DFT results

formula; symmetry; system; experimental value; theory; theoretical band gap [eV]
Sc8Fe3RuPd4; No. 139; pressure: 3 GPa; -; DFT-PBEsol; 0.00
C6H16O14; No. 2; -; -; GW (G0W0@HSE06); 8.50
2H-TaSe2; P63/mmc; -3% uniaxial strain along [11-20], other dimensions held; unstrained TaSe2 (2H, P63/mmc): band gap 0 eV (a metal, no gap); HSE06+D3(BJ); 0.00
ScTi3Bi2P2; No. 156; 26% unlike-species pairs, P3m1 ordering; -; DFT-HSE06; 0.00